NbAg [Pm-3m] by LDA -> mixing energy relative to Nb and Ag in the Im3̄m structure 495.8 meV atom⁻¹